1. RuCo₄Ni₂ (100) in I4mm, #107, 6.3 Å film: BEEF-vdW (remark: doubtful: the cells may differ in a second way, such as a distortion that only some of them made, so their differences needn't come from the stated change) work function Φ 4.69 eV
2. RbKPb₂As₂ in P3m1, #156, neutral lithium at an interstitial site (Liᵢ), 24-atom cell, from the pure elements: LDA (remark: doubtful: it includes the strain energy of another functional's geometry) energy of formation -0.09 eV